DFT results

- methylated amorphous SiO2 as a model for SiOCH, with 2.8 Si–CH3 nm⁻² and 1.4 OH nm⁻², reaction O-H* + Ru(cymene)(chd) → O-Ru(chd)(cymene·H)* (Ru(cymene)(chd) = (1,3-cyclohexadiene)(p-cymene)ruthenium), slab cell with a surface area of 1.45 nm²: r2SCAN+rVV10 (remark: this method missed its lab check on barriers; a lower path may exist; one patch of a glass that a learned potential made; the slab may have a lower form) activation barrier (from the adsorbed state) 1.65 eV, transition-state energy (relative to the separated reactants) 0.72 eV